Simulation summary

When yttrium tantalum niobium oxide (Y2TaNbO8) (space group C2) is calculated with DFT (PBEsol), the energy of formation is -3.33 eV per atom.